| crystal | symmetry | case | functional | remark | result |
|---|---|---|---|---|---|
| (111) face of bare gold | - | ordered monolayer of the amine C6H7N (R-NH2 → RNH2*, R = phenyl) | BEEF-vdW on rev-vdW-DF2 geometries | this kind of calculation missed its lab check; without the herringbone reconstruction; at one density or more, no molecule is bonded to the surface; at one density or more, not every molecule is bonded to the surface | optimal packing density among 3.43, 3.92 and 4.58 (lowest energy per molecule) 3.92 molecules/nm² |
| a-Ga-Zn-O (cation ratio Ga:Zn = 1:5) | - | Zn atom (bonded to 4 O at 1.95 to 2.05 Å), melt-quench model no. 4, without defects | r2SCAN with semicore states | such values missed their lab check; a learned potential made the glass | C_Q (e²qQ/h) of ⁶⁷Zn -15.4 MHz |
| fluorine substituting for oxygen in amorphous indium gallium zinc oxide (In:Ga:Zn = 1:2:1) | - | at an O site with original Ga–O bond lengths of 1.82, 1.85 and 2.09 Å | HSE06 | a learned potential made the glass; not checked against measurements; one site in one model | Fermi level, counted upwards from the conduction band minimum, at which the ion takes two electrons and parts into a neutral O vacancy and a distant ion (charge +1) 0.29 eV |
| Ni3Si | Pm-3m | L1_2 phase, under uniaxial tensile stress along [110] | r2SCAN | past the first instability in r2SCAN | transverse strain ε_⊥ orthogonal to [001] and the load under an applied tensile strain of 12.5% -0.6 % |
| (0001) surface of α-quartz SiO2 with 9.7 F per nm² | - | etch step (*O)SiF3 + Cl(g) → *O• + SiClF3(g) (Cl• breaking the last Si-O back bond, from the Si side; once the site has reacted with 1 HF), 1.44 nm^2 surface supercell | RPBE//r2SCAN+rVV10 | r2SCAN+rVV10 missed its lab check on barriers; semilocal DFT tends to lower or remove radicals' barriers; without the halogen atom's spin-orbit coupling | E_TS − E_separated reactants 1.23 eV |
| thermal ALD of W on W(110) from WCl6, then NH3 | - | doses: 10 Pa for 2 s then 100 Pa for 10 s, with 5 s purges | a mean-field microkinetic model on RPBE//rev-vdW-DF2 (worse than guessing on published processes) | this model missed its lab check; saturation is unsure, as dense layers rebuild the surface; etching; that may be false, as this functional puts deposition too far uphill; etching may be this functional's error | net W GPC at 400 °C -0.32 atoms/nm² |
| breaking of the Si-Ge bond in a cluster model of SiGe, SiH2(GeH3)-GeH3, on reaction with HF in the aqueous phase | - | extra explicit waters: 6, etchant: 1 M, mechanism: associative | PBE0-D3(BJ)/SMD//B3LYP-D4 | this method missed its lab check | G_rel of the reactant complex (RC) at 25 °C, with the infinitely separated reactants set to zero 27.7 kJ/mol; ΔG_TS1 relative to the sum of the isolated reactants (Si–F bond making, T = 25 °C) 72.1 kJ/mol; G_rel of the 1st intermediate (adduct, T = 25 °C, referenced to separated reactants) 68.6 kJ/mol; relative free energy of the bond-cleaved second intermediate bearing a new group on its center (25 °C, sum of isolated reactants set to zero) 93.6 kJ/mol; free energy of the product complex with respect to the isolated reactants at 25 °C -5.2 kJ/mol |
| a-In-Zn-O (cation ratio In:Zn = 1:2) | - | In atom (bonded to 5 O at 2.08 to 2.25 Å), melt-quench model no. 6, without defects | LAK on r2SCAN geometries | such values missed their lab check, which had only other elements; a learned potential made the glass | nuclear quadrupole interaction constant C_Q(¹¹⁵In) 221 MHz |
| sapphire (Al2O3) | - | Pt interstitial defect, charge +4, atom: Pt with 6 O at 1.98 Å and 2 Al at 2.37 Å, part of the defect | r2SCAN ΔSCF | such values missed their lab check, which had only other elements; metastable, as the same atoms form a lower defect | Pt 4f XPS chemical shift vs. Pt on the Al site (q = +1) 2.18 eV; initial-state contribution to the Pt 4f core-level shift relative to substitutional Pt on the Al site in charge state +1 2.28 eV; final-state component of the Pt 4f CLS (vs. Pt_Al with q = +1) -0.10 eV |
| tetragonal TiSrO3 | - | Ni incorporated on the Ti sublattice, net magnetization 1 μB (q = -1), 2 μB (q = -2) | HISS + one-dimensional multiphonon theory with HSE06 coupling | one charge is never the lowest (negative U); a lower electronic state was found; depends on the cell's size; may include a distortion of the host itself; depends on where the coupling is taken; such values missed their lab check badly, and real capture can be far faster | direct multiphonon electron capture cross-section at room temperature, charge state -1 2e-19 cm² |
| the product complex of the gas-phase reaction Hf(CH3)2Cp2 + SiH(NH2)3 → HfH(CH3)2Cp + Si(NH2)3(cyclo[CHCHCHCHCH]) | - | singlet; second reactant: a molecular model of a hydride on nitride; surface modeled: silicon nitride | PBE0-D3(BJ)//ωB97X-D3(BJ) | not checked against measurements | enthalpy relative to the separated reactants at 298 K 75.3 kJ/mol |
| bare W2N(001) crystallizing in the tetragonal β-Mo2N type | - | ordered monolayer of the thiol C4H10S (R-SH → RS* + ½ H2, R = butyl), molecules packed at 3.64 per nm², 2 to a cell | rev-vdW-DF2 | this kind of calculation missed its lab check; such tilts were far too large | mean chain tilt from the substrate normal 57.5 ° |
| β-PbF2(111) | - | reaction Pb* + 2 F* + 2 HBr(g) → Pb vacancy + PbBr2(g) + 2 HF(g) at a top Pb atom (originally bonded to 7 F), 1.35 nm² cell | RPBE//r2SCAN+rVV10 | r2SCAN+rVV10 missed its lab check on which materials etch; may include a rearrangement of the surface; the vacancy's form may be peculiar to r2SCAN+rVV10 | overall reaction energy, normalised to the number of atoms removed 1.80 eV |
| TiSi2 | Cmcm | La migration by the vacancy mechanism, on Si's site, paired with a vacancy of Si, axes a < c < b | PBEsol on r2SCAN geometries | not checked against measurements; activation energies built on it missed their lab check | energy barrier for migration parallel to [100] 2.52 eV; in-plane (010) migration barrier, upper bound 2.59 eV; upper bound on the 3D migration barrier 3.79 eV; highest saddle-point energy for solute jumps, relative to the most stable solute–vacancy pair 2.52 eV |
| SiHCl2OCH3 + CH3OH → SiCl2(OCH3)2 + H2 (gas-phase protonolysis) | - | - | transition-state theory with Eckart tunneling on r2SCAN-D4//ωB97X-D3(BJ) | the same calculation in ωB97M-V missed its lab check on rates | decadic logarithm of the reaction rate constant in cm³ per molecule per second at 100 °C in the high-pressure limit -28.8; decadic logarithm of the reaction rate constant in cm³ per molecule per second at 200 °C in the high-pressure limit -26.0; decadic logarithm of the reaction rate constant in cm³ per molecule per second at 300 °C in the high-pressure limit -24.0; decadic logarithm of the reaction rate constant in cm³ per molecule per second at 400 °C in the high-pressure limit -22.6 |
| the reaction Ru(cod)(CO)3* + O* → Ru(cyclo[CCH2CH2CHCHCH2CH2CH])(CO)3* + OH* on Ru(0001) precovered with 7.5 O per nm² | - | 1.59 nm² cell, cod: 1,5-cyclooctadiene | r2SCAN+rVV10//rev-vdW-DF2 | the same calculation in rev-vdW-DF2 missed its lab check on clean surfaces' barriers; the clean surface's cell may differ in width; the clean surface's value is doubtful | coverage-induced shift of the transition-state energy from its clean-surface value, both relative to the gas phase 1.83 eV |
| a-In-Ga-O (cation ratio In:Ga = 1:2) | - | O atom (bonded to 3 In at 2.05 to 2.15 Å), melt-quench model no. 8, without defects | LAK on r2SCAN geometries | such values missed their lab check; a learned potential made the glass | ¹⁷O quadrupole coupling C_Q (eQV_zz/h) 5.44 MHz |
| reaction Ru(acac)2(CO)2(g) + 4 Al(CH3)2Cl(g) + 2 H2(g) → RuAl2(s) + 2 Al(CH3)Cl2(g) + CH3CCC(CH3)O(g) + CH3CHO(g) + CH3CCH(g) + 2 CO(g) + 6 CH3(g) + 2 H2O(g) | - | acac: acetylacetonate | r2SCAN+rVV10//rev-vdW-DF2 | this method missed its lab check, putting depositions too far uphill | reaction energy (electronic) 14.23 eV; reaction free energy at 200 °C with each gas at 1 bar 7.72 eV; reaction free energy at 300 °C with each gas at 1 bar 6.48 eV; reaction free energy at 400 °C with each gas at 1 bar 5.27 eV |
| cassiterite (SnO2) | - | In-Sb pair (In_Sn–Sb_Sn), charge +1, spin 1/2, about Cs symmetry, nucleus: Sn with 6 O at 2.07 to 2.08 Å, 3.7 Å from the atom with the most spin | DD-PBE0 on HSE06 geometries | - | local spin population from Voronoi analysis 0.000 electrons |
| beta-SiC | - | B-N pair (B_Si–N_C), 3C polytype, charge 0, C3v symmetry, atom: the defect's B, with 3 C as neighbours | HSE06 at r2SCAN's lattice | - | Einstein frequency along the stiffest axis (all other atoms fixed) 749 1/cm |
| wurtzite GaN | P6_3mc | Ta interstitial defect, charge +3, atom: Ga with 3 N at 1.93 to 2.01 Å, 1 Ta at 2.42 Å and 5 Ga at 2.45 to 2.49 Å, part of the defect | PBEsol ΔSCF on r2SCAN geometries | such values missed their lab check, which had only other elements; metastable, as the same atoms form a lower defect | change in gallium 2p binding energy from its perfect-crystal value 1.40 eV |
| TaN | P-6m2 | Na_i migration | r2SCAN | not checked against measurements | energy barrier for migration parallel to [001] 2.92 eV; barrier to long-range 3D migration 3.24 eV; solution energy at the highest saddle point, relative to bulk Na 13.96 eV |
| Ni | Fm-3m | free-standing (110) slab, 1.1 nm thick,, 9-layer slab | PBEsol | this method missed its lab check on elements' work functions | work function Φ 4.63 eV |
| gaseous ReO3Me | - | name: methyltrioxorhenium | binary-encounter-Bethe (BEB) theory on G0W0 levels//ωB97X-D3(BJ) | not checked against measurements | maximum of the total ionization cross section σ_ion(E) for electron collisions 11.8 Å²; electron energy at which the ionization cross section peaks 89 eV |
| interfacial diffusion of Ag at the Cu(111)/α-quartz SiO2(0001) coincidence interface with O termination | - | 4:1 surface unit cells, twist angle 0°, in-plane strain in SiO2 of 2.8% and 2.8% | r2SCAN | this method missed its lab check; an idealized interface | energy difference between substitutional Ag and the most stable state of Ag there 0.05 eV; energy of the Ag_Cu–V_Cu pair relative to the most stable Ag state there 0.00 eV; relative energy of the Ag interstitial or interstitialcy, referenced to the most stable Ag state there 0.44 eV |
| CH3CH2OH adsorbed on the (111) face of iridium with an existing adlayer of 3.1 acac/nm² | - | 1.61 nm² cell, acac: acetylacetonate | r2SCAN+rVV10//rev-vdW-DF2 | the same calculation in rev-vdW-DF2 missed its lab check on clean surfaces; the layer has a lower arrangement that the search missed; the search may have missed a lower arrangement of the layer; the clean surface's cell may differ in width | coverage-induced change in adsorption energy from the clean surface (positive if weaker) 0.27 eV |
| exit-channel complex of the protolysis Pt(NH2)2F4(g) + NH3(g) → Pt(NH2)3F3(g) + HF(g) | - | total electron spin 0 | ωB97M-V//ωB97X-D3(BJ) | not checked against measurements; spin-contaminated; a species has a lower, rearranged form | enthalpy relative to the separated reactants at 298 K -82.2 kJ/mol |
| Si0.5Ge0.5(100) with each Si–Ge dimer capped by OH at Si and H at Ge, alternating sides along the row | - | etch step (*GeH)(*Si)2Si(OH) + HF(g) + H2O(g) → (*GeH)(*Si)SiF(OH) + *SiH + H2O(g) (HF breaking the Si-Si back bond, with H2O as the proton's relay), reactant geometry at Si: r(Si–O) = 1.66, r(Si–Si) = 2.35 and 2.36, r(Si–Ge) = 2.47 Å, scissile bond 2.35 Å, A_cell = 1.22 nm² | RPBE//r2SCAN+rVV10 | not checked against measurements; a better way to the gas may need less; one random arrangement of the alloy; other bonds change too | desorption energy of the gas-phase product -0.03 eV |
| hydroxylated bixbyite In2O3(111), with 3.4 bridging OH per nm² | - | surface O atom (bonded to H and In, and to In of the adsorbate; 0.8 Å above the adsorbate-free surface's top heavy atom) beside the adsorbed product of the step O-InMe2* + H2O2 → O-InMe(OMe)* + H2O (earlier: InMe3 binds at O-H and loses Me as CH4), coverage 0.56 per nm² | r2SCAN on r2SCAN+rVV10 geometries | the product may have lower forms | initial-state Bader charge of O (no core hole) -1.27 e; O Bader charge (core-hole state, incl. hole charge) -0.81 e |
| the reaction CH2OH* → CH2* + OH* on Al/Cu-terminated θ-CuAl2(101) | - | - | RPBE//rev-vdW-DF2 | - | E_a from the adsorbed reactant 0.59 eV |
| Si(110), with one H on each top Si atom | - | ordered monolayer of the alkene C8H8 (Si-H* + R-CH=CH2 → Si-CH2CH2R*, R = phenyl), 4.79 molecules per nm², 2 per cell | rev-vdW-DF2 | - | mean number of adsorbate–substrate bonds 1 per molecule; bond length ⟨r(C_mol–Si_surf)⟩ 1.92 Å |
| a-In-Ga-O (cation ratio In:Ga = 1:5) | - | O atom (bonded to 3 Ga; 2.70 Å from the defect) at an O vacancy holding one H (charge +1; as H on metal; the missing O was bonded to 3 Ga; nearest metals Ga at 1.8 Å, Ga at 1.9 Å, Ga at 2.2 Å, Ga at 3.6 Å and Ga at 3.8 Å) | LAK on r2SCAN geometries | such values missed their lab check; a learned potential made the glass | ¹⁷O quadrupole coupling C_Q (eQV_zz/h) 5.74 MHz |